Computed values

Within r2SCAN, the (210) surface plane of Ir2TaO6 in P42/mnm, No. 136 is found to have a surface energy of 1.81 J m-2.
The (10-11) surface plane of Pr3Sm2Ge3 in P63/mcm, No. 193 was studied in PBEsol, where its surface energy equals 1.09 J m-2.
The (10-12) surface of Cs2Ag in P-3m1 was studied in r2SCAN+rVV10, where its surface energy equals 0.16 J m-2.
The (001) surface plane of TaPd2 in I4/mmm, No. 139 was studied in r2SCAN, where its surface energy equals 2.18 J m-2.
Within r2SCAN, the (11-20) surface plane of Tl5Ir3O14 in R-3m, No. 166 is found to have a surface energy of 1.12 J m-2.
Within r2SCAN+rVV10, the (0001) surface plane of B14As3P11 in R3m, No. 160 (remark: may be polar) is found to have a surface energy of 2.56 J m-2.
The (010) surface of ScHfB3 in Cmcm was studied in r2SCAN, where its surface energy equals 1.93 J m-2.
The (031) surface plane of Zn25Be2S26 in Imm2, No. 44 was studied in r2SCAN, where its surface energy equals 0.67 J m-2.